First-principles data

β-Si$_3$N$_4$, substitutional Ti impurity at the Si site complexed with antisite Si on the N sublattice, defect charge +2, Cs point symmetry / HSE06 at r2SCAN's lattice (remark: the ground state's spin is unsure) / defect bond length d_Si-N (shortest): 1.666 Å